Simulation summary

[r2SCAN on HSE06 geometries] monoclinic hafnium(IV) oxide (space group P21/c), N-Nb pair (N_O–Nb_Hf), charge -1, spin 1/2, on the O site with 4 Hf at a mean 2.20 Å, about C1 symmetry, nucleus: Nb with 6 O at 2.05 to 2.26 Å and 1 N at 2.12 Å, part of the defect and with the most spin (remark: transition-metal guests' couplings missed their lab check; much of the isotropic part may be the PAW potential's error; the PAW potential put a test molecule's isotropic part far off; the orbital term is left out, and may be large; in a test radical the isotropic part was over 25% off the all-electron value): isotropic part of the ⁹³Nb hyperfine tensor = -278 MHz